## ZrTiO4 (#47), (1,1) superlattice
HSE results
average distance between Zr and its 6 nearest neighbours: 2.062 Å